The neutral point defect As(P) (next to 4 Al) in ordered In0.4Al0.6P0.4As0.6 (space group Imm2, No. 44) (supercell size: 30 atoms) was studied in hybrid DFT (HSE06), where its computed width of the largest electronic gap close to EF equals 1.800 eV and its computed HOMO-LUMO gap equals 1.800 eV.
Within DD-RSH-CAM, the neutral point defect V(As) (next to 4 Al) in ordered In0.25Al0.75P0.5As0.5 (space group Amm2, No. 38) (supercell size: 32 atoms) (remark: doubtful: the run may have ended in a false, metastable or unconverged electronic or spin state) is found to have a computed width of the largest electronic gap close to EF of 0.593 eV, a computed HOMO-LUMO gap of 0.000 eV, a total magnetization of the cell of 0.500 μ_B and a highest spin moment of any atom of 0.047 μ_B.